{"compound": "orthorhombic TaIr5", "space_group": "Cmmm, #65", "method": "HSE06", "density of states within about 0.2 eV of the Fermi level [states/eV per atom]": 0.387}